DFT results

[PET-MAD-S 1.6 (machine-learned potential)] MgHg3S3Se (#160): incompressibility = 53 GPa
[LDA] CdAs2 (P41212), (001) surface, 10.3 Å film: ionization potential (IP) = 4.8 eV
[AM05] Li7TaO6 (#146), Mn(Li) (site 1 of 3), 1/14 substitution (remark: doubtful: it includes the strain energy of another functional's geometry): energy of substitution = 4.3 eV
[r2SCAN+rVV10] MnSnSe4 (#12), neutral Va(Se) (next to 2 Mn and 1 Sn), 36-atom host supercell, chemical potentials taken from the elemental phases: E_form = 0.9 eV
[HSE06] Pt3Au2 (#164), Cd(Au), 1/14 substitution: density of states within about 0.4 eV of the Fermi energy = 0.628 states/eV per atom
[mBEEF] HfCoNi4 (#216), neutral Va(Co), supercell size: 24 atoms: density of states within about 0.4 eV of the Fermi energy = 0.703 states/eV per atom, spin polarization P close to the Fermi level = -28.49 %, total spin moment m_s of the cell = 8.981 μB, max. atomic spin moment m_s = 1.814 μB
[r2SCAN-L] MnFeSi2 (#225), Cu(Mn), 1/8 substitution: density of states within about 0.4 eV of the Fermi energy = 0.615 states/eV per atom
[r2SCAN] Au12Cu3Zn (#123), In(Au) (site 3 of 5), 4.17% In-doped: lattice parameter a = 4.043 Å, c = 16.01 Å, average distance from the dopant site to its 12 nearest neighbors = 2.855 Å, ΔV_atom/V_atom = 0.594 %
[optPBE-vdW] (10-11) Ca4Ag2Ga surface (#166), 13.1 Å slab (remark: doubtful: it includes the strain energy of another functional's geometry): surface energy per unit area = 0.7 J/m^2
[OFR2] AuSb3Se3 (P21/m): density of states within about 0.4 eV of the Fermi energy = 0.353 states/eV per atom
[r2SCAN] (100) Pd2AuIn2 surface (#127), 3.7 Å slab: workfunction = 4.5 eV
[PBEsol] Cu2HgSiS3Se (Cm), (010) surface, 3.9 Å film: surface energy per unit area = 0.5 J/m^2
[rev-vdW-DF2] Ca2Ir5B4 (#69), neutral Va(Ir) (site 3 of 3), supercell size: 44 atoms: density of states within about 0.4 eV of the Fermi energy = 0.329 states/eV per atom
[HSE06] ferroelectric LiNbO3, La(Nb), 1/8 substitution: energy of substitution = 4.8 eV
[AM05] scrutinyite-type SnO2, rhenium substituting for tin, 1/8 substitution (remark: doubtful: it includes the strain energy of another functional's geometry): energy of substitution = 2.3 eV
[r2SCAN+D4] Au6Si (#123), neutral Va(Au) (site 2 of 3), supercell size: 28 atoms: density of states within about 0.4 eV of the Fermi energy = 0.309 states/eV per atom
[r2SCAN] MoCu3Se4 (#215), P(Se), 1/16 substitution: density of states within about 0.4 eV of the Fermi energy = 0.623 states/eV per atom
[TM] NbSn3S7Se (#156): density of states within about 0.4 eV of the Fermi energy = 0.202 states/eV per atom
[r2SCAN] MgCdHg2Te4 (#111), Al(Cd), 1/4 substitution: lattice parameter a = 6.559 Å, c = 6.518 Å, average distance from the dopant site to its 4 nearest neighbors = 2.659 Å, ΔV_atom/V_atom = 0.149 %
[BEEF-vdW] (11-20) InAl2B2As5 surface (#160), 3.8 Å slab: EA = 4.1 eV
[HSE12] FeTlO3 (R-3) (remark: not the ground state): max. atomic spin moment m_s = 3.173 μB
[r2SCAN] CsPbI3 (#63): lattice parameter a = 4.783 Å, lattice constant b = 15.84 Å, c = 12.41 Å, theoretical density = 5.092 g/cm^3, average nearest-neighbor distance ⟨d_NN⟩ = 3.375 Å, average bond length from I to its 2 closest atoms = 3.255 Å
[r2SCAN] (10-10) YAuSi surface (#189), 12.0 Å slab: workfunction = 2.9 eV
[PET-OMat-S (machine-learned potential)] HfTaFe2Ga10 (#139): polycrystalline shear wave velocity = 2.520 km/s, elastic Debye temperature θ_D = 332.4 K